Calculated properties

BaS$_{7}$ (space group C2) by r²SCAN → bulk modulus B$_{0}$ 14 GPa